Computed values

BEEF-vdW gives ordered Ta₀.₅Nb₀.₅Mo in Cmm2, No. 35 (remark: doubtful: it includes the strain energy of another functional's geometry) an E_form of -0.06 eV/atom.

hybrid DFT (HSE06) predicts that Hg₃AgNb₆ in Amm2, No. 38 has a volume of 18.7 Å³/atom.

hybrid DFT (HSE06) predicts that a (001) film of Ti2TaNb8 (about 12 Å thick (on the ordered crystal's own axes), with Zr for the outermost Nb) (remark: doubtful: this k-mesh is coarse for a metal) has a work function of 3.31 eV.

r2SCAN+rVV10 predicts that the (001) surface of NaAsS2 in C2/c (13.7 Å film) (remark: doubtful: it includes the strain energy of another functional's geometry) has a surface energy σ of 0.26 J/m2.

DFT-PBEsol predicts that Pb replacing Sc (PbSc) (site 1 of 2) in scandium(III) selenide in C2/c, No. 15 (1 in 12) has a calculated largest energy gap near the Fermi level of 0.669 eV and a calculated energy gap between occupied and unoccupied states of 0.000 eV. When undoped Sc2Se3 (Fddd) is measured, the band gap is 2.13 eV.

DFT-PBEsol predicts that a neutral Co-on-Mn antisite in MnRhCoZn in F-43m (32-atom cell) has a density of states N(E) averaged over approximately EF ± 0.4 eV of 1.025 states/eV per atom, a spin polarization near EF of 28.41 %, a net spin magnetisation per cell of 28.1 μB and a max. atomic spin moment ms of 2.761 μB.

DFT (LDA) predicts that a 2D form of ordered Sn₀.₈Ge₀.₂Se₂ in C2/m, No. 12 (2 layers) has a conduction band minimum below the vacuum level of 5.64 eV.

SCAN0 predicts that the neutral As self-interstitial (Asᵢ) in Cu₂NaK₃As₂ in Pm, No. 6 (32-atom cell) (remark: doubtful) has a calculated largest energy gap near the Fermi level of 1.231 eV and a calculated energy gap between occupied and unoccupied states of 1.231 eV.

rVV10 gives a 2D form of CaFAt in P4/nmm, No. 129 (2 layers) a cleaving energy of 0.32 J/m2.

WC gives the HgCd₂MgTe₄(112̄0) surface in R3m, No. 160 (11.5 Å film) a conduction band minimum below the vacuum level of 3.95 eV.

Stillinger-Weber (force field) predicts that ordered CdSe₀.₂₅S₀.₇₅ in P4̄3m, No. 215 has a ΔE_mix vs. F4̄3m CdS and F4̄3m CdSe of 4.061 meV per atom.

DFT (r2SCAN) predicts that InPtTi₆ in Pm3̄, No. 200 has a lattice constant a of 5.121 Å.

DFT-PBEsol predicts that the VNb₂C₂(001) surface in C2/m, No. 12 (5.5 Å film) has a surface energy σ of 2.81 J/m2.

DFT-PBEsol predicts that the neutral Cl self-interstitial (Clᵢ) in VH₄O₂Cl₂ in C2/m, No. 12 (45-atom cell, from the pure elements) (remark: not the ground state; doubtful: the cell isn't fully relaxed) has an E_form of -1.31 eV.

HSEsol gives the Ga₂In₂BAs₅(010) surface in Cm, No. 8 (7.9 Å film) a conduction band minimum below the vacuum level of 3.88 eV.

DFT (r2SCAN) gives a neutral In vacancy (VIn) (6-fold site) in In₄ZnCdO₈ in C2/m, No. 12 (28-atom cell) a net spin magnetisation per cell of 3 μB and a max. atomic spin moment ms of 0.460 μB.

hybrid DFT (HSE06) gives the TaNb₂VO₈(010) surface in Imm2, No. 44 (10.2 Å film) (remark: not the ground state) a density of states N(E) averaged over approximately EF ± 0.2 eV of 0.084 states/eV per atom, a spin polarization near EF of -99.69 % and a max. atomic spin moment ms of 2.249 μB.

r2SCAN+D3(BJ)-ATM gives As replacing S (AsS) (site 3 of 5) in Zn₇MgS₅Se₃ in Cm, No. 8 (1 in 10) a substitution energy of 2.55 eV.

r2SCAN+rVV10 predicts that the (111) surface of PdZn3 in Pm-3m (8.8 Å film) (remark: doubtful: it includes the strain energy of another functional's geometry) has a surface energy σ of 1.30 J/m2.

LAK predicts that the SnGe₂SeTe₂(010) surface in Cm, No. 8 (8.4 Å film) (remark: doubtful: the k-mesh, or the interpolation on it, may be too coarse) has a calculated smallest direct gap of 0.512 eV.

DFT-PBEsol predicts that the Zn₃CrZr₄(110) surface in P4/mmm, No. 123 (6.9 Å film) (remark: doubtful) has a total magnetic moment per atom of 0.14 μB/atom.

DFT-PBEsol gives a film with its surfaces parallel to the (110) planes of Ag₈Au (about 12 Å thick ({100} on the underlying cubic axes), with Cu for the outermost Ag) a calculated energy band gap of 0.00 eV.

DFT (r2SCAN) gives the (110) surface of Ti3Zn2Ga in P4/mmm (5.9 Å film) a density of states N(E) averaged over approximately EF ± 0.2 eV of 1.073 states/eV per atom.

SCAN predicts that the (110) surface of CsH2N in P21/m (9.6 Å film) has a conduction band minimum below the vacuum level of 0.73 eV.